Computed values

[r2SCAN+rVV10] Ba2Cd2O2TeS in P3m1: per-atom electron population of the occupied Ba(5p) states = 5.9, mean energy of the filled barium 5p states measured from the valence band edge = -11.79 eV, per-atom electron population of the occupied Cd(4d) states = 9.9, mean energy of the filled cadmium 4d states measured from the valence band edge = -8.22 eV, per-atom electron population of the occupied O(2p) states = 5.4, mean energy of the filled oxygen 2p states measured from the valence band edge = -1.92 eV